DFT results

HSE (33% exact exchange) defect energies in mass-action equations run on ZnO:Li (N_Li = 10^18.3 cm⁻³, T_growth = 1300 °C, anion share = 1) finished: electron chemical potential at 300 K = 0.518 eV, base-10 logarithm of the compensating charge per cubic centimeter = 17.86, log₁₀ solid solubility (cm⁻³) = 20.74, supersaturation of the dopant = -0.576 eV